| Formula | Symmetry | Method | Result |
|---|---|---|---|
| TiO | P1, triclinic | r²SCAN+U | VB effective density of states at 300 K 1.3e+20 cm⁻³; energy separation to the next valence band of the same spin 0.18 eV; energy spacing ΔE between the α- and β-spin valence-band tops 0.33 eV |
| K$_2$PbUSe$_4$ | P2/m, monoclinic | hybrid DFT (HSE06) | theoretical min. direct gap 2.17 eV |